Computed values

compound	space group	theory	remark	formation energy [eV per atom]	experiment
stannous fluoride	P4$_2$/mnm	DFT (LDA)	-	-2.47	SnF2 (monoclinic, C2/c): formation enthalpy -649 kJ/mol
F6 K1 Mo1 Tl2	Fm-3m	DFT-PBE	-	-2.20	-
Co3 Si3 Ti2 V1	Amm2	DFT-PBE	-	-0.71	-
Al1 Au1 Cl4	C2/m	PET-MAD-S 1.6 (machine-learned potential)	doubtful: it includes the strain energy of another functional's geometry	-1.12	-
Ga1 In3 P3 Sb1	Pm	PET-MAD-S 1.6 (machine-learned potential)	-	-0.29	-
Ga1 In1 Te2	R3m	PBEsol+D3(BJ)	-	-0.23	-
Mo1 O6 W1	P4/mmm	DFT-PBEsol	-	-2.07	-
Mn2FeCo3Ni6	Pmm2	MACE-MPA-0 (machine-learned potential)	-	-0.06	-